Crystal	Space group	System	Method	Remark	Result
HgNa4P2	R-3m, no. 166	Sn incorporated on the P sublattice (Sn_P), 1/8 substitution	WC	doubtful: it includes the strain energy of another functional's geometry	substitutional energy 1.38 eV
hexagonal NbSi2 (0001) surface	-	film thickness 4.4 Å	revPBE	doubtful: it includes the strain energy of another functional's geometry	surface energy per unit area 1.99 J/m^2
HfO6Sr2Ti	I4/m, no. 87	-	DFT-PBE	-	mean electronic dielectric constant ε_∞ 5.196
Fe2PdPt	Pmmm, no. 47	-	PW91	-	density of states N(E) averaged over approximately E_F ± 0.2 eV 0.633 states/eV per atom; average electron speed at the Fermi level 4.494 10⁵ m/s; near-E_F spin polarization -45.35 %; max. atomic spin moment m_s 2.910 μ_B
CdI2Mg3N2	Cmm2, no. 35	-	PET-OMat-S (machine-learned potential)	-	volume 23.0 Å³ per atom
Al2GaIn3N6	Cm, no. 8	-	LAK	doubtful: it includes the strain energy of another functional's geometry	ΔH_mix relative to Al5GaN6 (P31m) and In5GaN6 (P31m) 32.75 meV/atom
δ′-NTi2 (001) surface	-	film thickness 6.6 Å	DFT-PBEsol	-	work function 3.60 eV
GeHfO4 (001) surface	P2/c, no. 13	film thickness 9.9 Å	HSEsol	-	electron affinity 2.66 eV